Calculations on a (101)-oriented surface of Co₅FeW₃Ti₃CaNa₂As₉ in Cm (spin-restricted) with DFT (r2SCAN) (remark: may be polar) yield a γ_surf of 1.5 J/m^2. Calculations on a (110)-oriented surface of Al₂ZnSiN₄ in Pmn2₁ with DFT (r2SCAN) yield a γ_surf of 2.1 J/m^2. With DFT (r2SCAN), we obtain for a (010)-oriented surface of BiSbO₂S in Cmc2₁ a γ_surf of 0.4 J/m^2. With r2SCAN+rVV10, we obtain for the (110) surface of ZnAl6Si2 in C2/m a γ_surf of 1.0 J/m^2. Calculations on a (001)-oriented surface of CdCu₂GeTe₂S₂ in C2 with DFT (r2SCAN) yield a γ_surf of 0.4 J/m^2. With DFT (r2SCAN), we obtain for a (111)-oriented surface of CoFe₅B₂ in Pmmm a γ_surf of 2.6 J/m^2. Calculations on a (001)-oriented surface of Ta₂TiSc₃ in P4mm with DFT (r2SCAN) yield a γ_surf of 1.0 J/m^2. Calculations on a (112̄2)-oriented surface of HgLi₂ in P6₂22 with DFT (r2SCAN) yield a γ_surf of 0.6 J/m^2.